Calculated properties

Task: estimate the HSE06 hybrid DFT result for the (010) surface plane of Cs2 Pd1 Sb2 (No. 63) (15.1 Å film) (remark: doubtful: the k-points may have missed a band edge, or a crossing of bands).
Answer: calculated lowest direct bandgap 1.650 eV